Simulation summary

Formula, Symmetry, System, Theory, Remark, Result
beta-niobium hemicarbide, -, -, optB86b-vdW, -, density of states within about 0.4 eV of the Fermi level 0.493 states/eV per atom
Cu1 Hf1 Pt6, P4/mmm, "neutral point defect v_Hf, 32 atoms per supercell", SOGGA, -, density of states within about 0.4 eV of the Fermi level 0.880 states/eV per atom
In5 S8, I-4m2, -, OFR2, -, density of states within about 0.4 eV of the Fermi level 0.719 states/eV per atom
C7 Hf4 Nb2 Ti1, Imm2, "point defect Ge_C (site 3 of 7), substituted fraction x = 1/14", r2SCAN+SOC, -, density of states within about 0.4 eV of the Fermi level 0.252 states/eV per atom
Mg1 Sc2 Zr1, P4/mmm, -, r²SCAN, -, density of states within about 0.4 eV of the Fermi level 1.008 states/eV per atom
Cr1 N4 Ti3, R-3m, "neutral point defect v_Cr, 32 atoms per supercell", r²SCAN, -, density of states within about 0.4 eV of the Fermi level 0.329 states/eV per atom; spin polarisation near the Fermi level -12.64 %; net spin moment of the cell 6.966 μB; largest spin moment on one atom 2.336 μB
Ga5 In1 Mg6, C2/m, -, GGA-PBEsol, -, density of states within about 0.4 eV of the Fermi level 0.344 states/eV per atom
anti-NiAs-type niobium(III) nitride, -, "point defect B_N, substituted fraction x = 1/18", rev-vdW-DF2, -, density of states within about 0.4 eV of the Fermi level 0.270 states/eV per atom
B2 PdAl, Pm-3m, "point defect Ge_Pd, substituted fraction x = 1/16", r2SCAN+D3(BJ)-ATM+SOC, -, density of states within about 0.4 eV of the Fermi level 0.281 states/eV per atom
Ca1 Ir1 Sr2, Pnma, "neutral point defect Xe_i, 32 atoms per supercell", r²SCAN, -, density of states within about 0.4 eV of the Fermi level 0.528 states/eV per atom
D022 Pd3In, -, -, r2SCAN+SOC, -, density of states within about 0.4 eV of the Fermi level 0.485 states/eV per atom
In1 Ni4 Zr1, F-43m, -, LDA, -, density of states within about 0.4 eV of the Fermi level 0.840 states/eV per atom
Cu1 Ga1 Mn1, P63/mmc, "point defect Au_Cu, substituted fraction x = 1/12", BEEF-vdW, -, density of states within about 0.4 eV of the Fermi level 0.563 states/eV per atom; spin polarisation near the Fermi level -32.73 %; net spin moment of the cell 35.42 μB; largest spin moment on one atom 3.027 μB
C1 In1 N1 Zr3, P-3m1, "neutral point defect v_Zr (next to 3 C), 36 atoms per supercell", r²SCAN, -, density of states within about 0.4 eV of the Fermi level 0.417 states/eV per atom
Ag5 In1, R3m, -, HSE, doubtful, density of states within about 0.4 eV of the Fermi level 0.209 states/eV per atom
Al5 Ti4, I4/mmm, "neutral point defect v_Al (next to 6 Al and 6 Ti), 27 atoms per supercell", GGA-PBEsol, -, density of states within about 0.4 eV of the Fermi level 0.794 states/eV per atom
Sc2FeAl4Si2, I4/mmm, "neutral Sc vacancy, 36-atom cell", r2SCAN+rVV10, -, density of states within about 0.4 eV of the Fermi level 0.431 states/eV per atom
Ag1 Pd2 Sn1, P4/mmm, -, optB88-vdW, -, density of states within about 0.4 eV of the Fermi level 0.466 states/eV per atom
Nb3CrAl2C2, P3m1, "Zn substituting for Al (15-fold site), 1 in 8", GGA-PBEsol, -, density of states within about 0.4 eV of the Fermi level 0.469 states/eV per atom
Mo2 O6 V1, P42/mnm, "neutral point defect Mo_V, 36 atoms per supercell", LDA, -, density of states within about 0.4 eV of the Fermi level 0.506 states/eV per atom; spin polarisation near the Fermi level 11.67 %; net spin moment of the cell 2.566 μB; largest spin moment on one atom 1.054 μB
Ga2 Rh1 Ru1, P4/mmm, "point defect Au_Rh, substituted fraction x = 1/8", BEEF-vdW, -, density of states within about 0.4 eV of the Fermi level 0.340 states/eV per atom
Sc5SiSe2S3, C2/m, -, vdW-DF2, -, density of states within about 0.4 eV of the Fermi level 0.255 states/eV per atom
Bi2 Ni1, Pa-3, "point defect As_Bi, substituted fraction x = 1/16", GGA-PBEsol, -, density of states within about 0.4 eV of the Fermi level 0.522 states/eV per atom
Al4 Ir3 Rh1, I4/mmm, "point defect Ge_Al, substituted fraction x = 1/16", SG4, -, density of states within about 0.4 eV of the Fermi level 0.411 states/eV per atom